the gas-phase dissociative electron attachment e⁻ + AlEt3 → AlEt2⁻ + C2H5 by CCSD(T)//ωB97X-D3(BJ) (remark: not checked against measurements) → 0 K thermochemical threshold energy 2.21 eV
dissociative electron attachment to gas-phase MnBr₂ yielding Br⁻ and MnBr by B2GP-PLYP-D3(BJ)//ωB97X-D3(BJ) (remark: not checked against measurements) → 0 K thermochemical threshold energy 0.67 eV
reaction Fe(CO)₂(g) + e⁻ → Fe(CO)⁻(g) + CO(g) by PBE0-D3(BJ)//ωB97X-D3(BJ) (remark: not checked against measurements) → 0 K thermochemical threshold energy 0.60 eV
dissociative electron attachment to gas-phase ZnFBr yielding Br⁻ and ZnF by ωB97M-V//ωB97X-D3(BJ) (remark: not checked against measurements) → 0 K thermochemical threshold energy 0.56 eV
the gas-phase ion-pair formation e⁻ + SnH2(SiH3) → SnH2⁺ (as loosely held pieces) + SiH3⁻ + e⁻ by PBE0-D3(BJ)//ωB97X-D3(BJ) (remark: not checked against measurements) → 0 K thermochemical threshold energy 8.23 eV
dissociative electron ionisation of isolated SnCl₂(OH)₂ (products: SnCl₂(OH), OH⁺, 2 e⁻) by B2GP-PLYP-D3(BJ)//ωB97X-D3(BJ) (remark: not checked against measurements) → 0 K thermochemical threshold energy 16.55 eV
gas-phase dissociative ionization e⁻ + GaH(NMe2) → Ga(NMe2)⁺ + H + 2 e⁻ by CCSD(T)//ωB97X-D3(BJ) (remark: not checked against measurements) → 0 K thermochemical threshold energy 8.83 eV
the gas-phase dissociative ionization e⁻ + HfCp2(NH2)2 → HfCp(NH2)2 + Cp⁺ + 2 e⁻ by B2GP-PLYP-D3(BJ)//ωB97X-D3(BJ) (remark: not checked against measurements) → 0 K thermochemical threshold energy 12.33 eV
gas-phase dissociative electron attachment e⁻ + SeMe(CF3) → Se(CF3) + CH3⁻ by PBE0-D3(BJ)//ωB97X-D3(BJ) (remark: not checked against measurements) → 0 K thermochemical threshold energy 2.87 eV
the gas-phase dissociative electron attachment e⁻ + WF6(SMe2) → WF5(SMe2)⁻ + F by r²SCAN-D4//ωB97X-D3(BJ) (remark: not checked against measurements) → 0 K thermochemical threshold energy 2.65 eV
gas-phase dissociative electron attachment e⁻ + AlMe2(NH3) → AlMe2⁻ + NH3 by PBE0-D3(BJ)//ωB97X-D3(BJ) (remark: not checked against measurements) → 0 K thermochemical threshold energy 0.09 eV
gas-phase dissociative electron attachment e⁻ + SiH2(NMe2)2 → SiH(NMe2)2⁻ + H by B2GP-PLYP-D3(BJ)//ωB97X-D3(BJ) (remark: not checked against measurements) → 0 K thermochemical threshold energy 2.91 eV
electron-induced heterolytic cleavage AsH(SiH₃) → As(SiH₃)⁺ + H⁻ with isomerization of the cation in the gas phase by B2GP-PLYP-D3(BJ)//ωB97X-D3(BJ) (remark: not checked against measurements) → 0 K thermochemical threshold energy 10.60 eV
the gas-phase dissociative ionization e⁻ + Ca(O2CH) → Ca⁺ + O2CH + 2 e⁻ by CCSD(T)//ωB97X-D3(BJ) (remark: not checked against measurements) → 0 K thermochemical threshold energy 10.96 eV
gas-phase dissociative electron attachment e⁻ + Ti(vinyl)(OMe)3 → Ti(OMe)3 + C2H3⁻ by PBE0-D3(BJ)//ωB97X-D3(BJ) (remark: not checked against measurements) → 0 K thermochemical threshold energy 2.15 eV
gas-phase dissociative electron attachment e⁻ + AsMe2(iPr) → AsMe2⁻ + iPr by r²SCAN-D4//ωB97X-D3(BJ) (remark: not checked against measurements) → 0 K thermochemical threshold energy 1.69 eV